Simulation summary

According to hybrid DFT (HSE06), a Si dangling bond (backed by two Si and one Ge, a centre of the Pb family) near the interface of SiO₂/Si₀.₅Ge₀.₅(001) interface with the Si₀.₅Ge₀.₅ strained to Si (0.9 Å into the Si0.5Ge0.5 from interface 1, total charge -1, reaction: Si-H + H in a bond of the channel → bare Si + H2) (remark: one path at one site in one model; the bonds that change differ from those named; the products have a lower arrangement; this method missed its lab check) has an energy of the final state relative to the neutral dangling bond alone, H2 in the gas and an electron at the conduction edge of Si0.5Ge0.5 of -0.16 eV.